When acidic Sc–N hydrolysis (cluster: ScCl₂(H₂O)-NHSc(OH)₂(H₂O), model for: ScN, etchant: aq. H₃O⁺) (3 further explicit waters, etchant at 1 mol/L, hydrolysis) is calculated with ωB97M-V/C-PCM//B3LYP-D4 (remark: this method missed its lab check; the metal has fewer neighbors than in many solids, so may react far more easily than its film; the metal may hold too few waters; ωB97M-V's barriers on metals are below measured ones; forms with a further bridge, which can be much lower, were left out), the overall free-energy barrier ΔG‡ (25 °C, largest climb from the reactants or any earlier minimum) is 72.5 kJ mol⁻¹ and the common logarithm of the transition-state theory (TST) rate per bond per second in 1 molar etchant at 25 °C is 0.1.